Simulation summary

At the GGA-PBEsol level, a neutral Ge-on-Rh antisite defect in Ge3LaRh (Fmm2, #42) ((110) biaxial strain ε = +1.2% (indexed on the ordered crystal's axes), 25 atoms per cell) shows a near-Fermi-level density of states (DOS, window half-width ≈ 0.4 eV) of 0.352 states/eV per atom.

At the LDA+SOC level, Cl substituting for C (site 1 of 4) in Ti3Ta2Nb3C4 (P3m1) (25% Cl) (remark: doubtful: the average over energy may be far from the value at the Fermi level itself, and can even change the other way) shows a near-Fermi-level density of states (DOS, window half-width ≈ 0.4 eV) of 0.769 states/eV per atom.

According to GGA-PBE, a neutral vacancy on the Ti sublattice in HfSi2Ti (Pmc21, #26) (32-atom supercell) has a near-Fermi-level density of states (DOS, window half-width ≈ 0.4 eV) of 0.417 states/eV per atom.

According to r²SCAN, a neutral Eu interstitial in skutterudite EuP12Ru4 (34-atom supercell) (remark: doubtful) has a near-Fermi-level density of states (DOS, window half-width ≈ 0.4 eV) of 0.312 states/eV per atom and a spin polarization around the Fermi energy of 48.93 %.

At the GGA-PBEsol level, O replacing B in perovskite-type BLaRh3 (14.3% O substitution) (remark: doubtful) shows a near-Fermi-level density of states (DOS, window half-width ≈ 0.4 eV) of 0.598 states/eV per atom.

At the optB88-vdW level, N3Ti2Zr (I4/mmm, #139) shows a near-Fermi-level density of states (DOS, window half-width ≈ 0.4 eV) of 0.400 states/eV per atom.

According to GGA-PBEsol, a neutral vacancy on the Ba sublattice (next to 8 Ba) in Ba3Sr (Fm-3m, #225) (32-atom supercell) has a near-Fermi-level density of states (DOS, window half-width ≈ 0.4 eV) of 1.483 states/eV per atom.

According to GGA-PBE, Ni substituting for Co in Co (Fm-3m) (3.7% Ni) has a near-Fermi-level density of states (DOS, window half-width ≈ 0.4 eV) of 1.140 states/eV per atom, a spin polarization around the Fermi energy of -69.71 %, a cell spin magnetic moment of 43.55 μ_B and a largest on-site spin moment of 1.672 μ_B.

At the GGA-PBE level, C4HfMoSi2 (P3m1, #156) shows a near-Fermi-level density of states (DOS, window half-width ≈ 0.4 eV) of 0.284 states/eV per atom.

According to LDA, Si4TiZr (F222, #22) has a near-Fermi-level density of states (DOS, window half-width ≈ 0.4 eV) of 0.346 states/eV per atom.

According to GGA-PBE, a neutral vacancy on the O sublattice (next to 2 Nb and 2 Ta) in BaNb2O6Ta (Amm2, #38) (30-atom supercell) has a near-Fermi-level density of states (DOS, window half-width ≈ 0.4 eV) of 0.339 states/eV per atom.

At the GGA-PBEsol level, a neutral Ta vacancy (7-fold site) in Ta3B4 (Immm) (35-atom cell) shows a near-Fermi-level density of states (DOS, window half-width ≈ 0.4 eV) of 0.205 states/eV per atom.

At the GGA-PBE level, a 2D form of FeSe shows a near-Fermi-level density of states (DOS, window half-width ≈ 0.4 eV) of 0.705 states/eV per atom.

According to GGA-PBE, half-Heusler BiLuPt (F-43m, #216) has a near-Fermi-level density of states (DOS, window half-width ≈ 0.4 eV) of 0.102 states/eV per atom.

At the revTPSS level, HfZrB4 (Immm) shows a near-Fermi-level density of states (DOS, window half-width ≈ 0.4 eV) of 0.094 states/eV per atom.

According to r²SCAN, MnP4Rh (P2/m, #10) has a near-Fermi-level density of states (DOS, window half-width ≈ 0.4 eV) of 0.249 states/eV per atom, a spin polarization around the Fermi energy of -32.31 % and a largest on-site spin moment of 0.260 μ_B.